| crystal | symmetry | system | method | result |
|---|---|---|---|---|
| TiAlO3 | R3m, #160 | - | DFT (PBEsol) | atomic volume 10.2 A^3/atom |
| ZrSnSSe<sub>3</sub> | Cm | +1.6% biaxial strain in the (100) plane | HSE06+D3(BJ) | atomic volume 24.4 A^3/atom |
| CuAg3Au3In5 | P3m1 | - | hybrid DFT (HSE06) | calculated energy gap 0.00 eV |
| wurtzite indium monoantimonide | - | +2.4% uniaxial strain along [0001] | DFT (r2SCAN) | average strain perpendicular to the loading direction -0.417 % |